Computed values

## orthorhombic Fe4PdNi5 (Pmmm)
DFT-PBEsol results
longitudinal wave velocity of the polycrystalline aggregate: 6.039 km/s
isotropic aggregate V_S: 3.180 km/s
Debye temperature from elastic wave velocities: 472.9 K

## orthorhombic ZrVMoGe2 (Pmc21)
DFT-HSE06 results
longitudinal wave velocity of the polycrystalline aggregate: 6.149 km/s
isotropic aggregate V_S: 3.440 km/s
Debye temperature from elastic wave velocities: 452.4 K

## orthorhombic Ta3Cu2AuZn6 (Cmmm)
DFT-PBEsol results
longitudinal wave velocity of the polycrystalline aggregate: 4.460 km/s
isotropic aggregate V_S: 2.287 km/s
Debye temperature from elastic wave velocities: 313.2 K

## tetragonal Cd2SiGeP4 (I-4)
DFT-PBEsol results
longitudinal wave velocity of the polycrystalline aggregate: 5.490 km/s
isotropic aggregate V_S: 2.993 km/s
Debye temperature from elastic wave velocities: 357.2 K